First-principles data

| formula | space group | method | result |
|---|---|---|---|
| MgV2O3 | P-3m1 | r2SCAN+U | net magnetization 0.00 μ_B/atom |
| CaTa2O6 | Pnma | r2SCAN meta-GGA | incompressibility 141 GPa |
| V4CAs3 (10-10) surface | P63/mmc | r2SCAN meta-GGA | workfunction 4.68 eV |
| GaB4N5 | I-4m2 | r2SCAN meta-GGA | net magnetization 0.00 μ_B/atom |
| Hf4CN3 | Pm-3m | r2SCAN, from the Fermi surface | ⟨ħω_p⟩ 7.53 eV |
| LaFeGe2O7 | P21/c | r2SCAN meta-GGA | ⁵⁷Fe quadrupole splitting 0.85 mm/s |
| V2NH | R-3m | r2SCAN meta-GGA | modulus of rigidity (G) 141 GPa; modulus of elasticity 361 GPa |
| CsAgCdTeSe (302) surface | Pnma | r2SCAN+rVV10 | surface energy σ 0.43 J m-2 |